Simulation summary

1. BaGa2O4 [Cmc21]: r2SCAN meta-GGA (remark: signs depend on the cell's orientation) NLO coefficient d33 2.54 pm/V, NLO coefficient d32 -1.96 pm/V, NLO coefficient d31 -0.44 pm/V